Computed values

formula, space group, method, remark, excess enthalpy over a mechanical mixture of Cm InGa2As2Sb and Cm InGa2N2Sb [meV per atom]
Ga4In2As3NSb2, P1, PBEsol, doubtful: it relaxed to a cell whose proportions differ from the given one's by over 8%, 13.67